DFT results

According to r²SCAN, interstitial H (charge +1) in amorphous 1:1:2 indium-gallium-zinc oxide (remark: not checked against measurements; a learned potential made the glass; without the cell's charged background, about 0.2 eV higher per unit of positive charge; with the core hole its sign may differ; some sites include a lasting rearrangement of the glass) has a site-averaged initial-state chemical shift of the O 1s binding energy (mean for O up to 4 Å from the defect, OH groups excluded, relative to their own defect-free values, 34 defect sites) of 0.11 eV, an O 1s core-level shift ΔEB in the initial-state approximation, averaged over O within 4 Å of the defect excluding hydroxyl groups and referenced to those atoms without the defect (lowest value among 34 sites) of -0.09 eV and an initial-state O 1s BE shift (avg. over non-OH O within 4 Å of the defect vs. same atoms without it, max. of 34 sites) of 0.26 eV.

According to r2SCAN+rVV10, Si2Cl6 on an aminated monoclinic HfO2(001) slab with 3.8 bridging NH2 and 3.8 bridging OH per nm² (adsorbed as the whole molecule, 0.95 per square nanometre) (remark: the surface is metastable, as it has a lower form) has a Q_Bader(adsorbate), net of 0.05 e and an adsorption-induced vacuum level shift of 1.07 eV.